[HSE06] tetragonal PtCuGa2 [I-4m2, no. 119]: density of states within about 0.2 eV of the Fermi level = 0.169 states/eV per atom, mean Fermi velocity = 10.89 10⁵ m/s, shear modulus (Hill average) = 38.10 GPa, Young's modulus (Hill average) = 105.2 GPa, elastic constant C11 = 214.7 GPa, elastic constant C12 = 127.3 GPa
[LDA] tetragonal YMn2Ge2 [I4/mmm, no. 139]: density of states within about 0.2 eV of the Fermi level = 0.578 states/eV per atom, spin polarisation near the Fermi level = -8.84 %, largest spin moment on one atom = 1.767 μB [experiment: ordered moment 2.95 μB (for Mn)]